Simulation summary

According to AM05, willemite-II Si3N4 has a ΔE (vs. P63/m phase) of 77.72 meV per atom.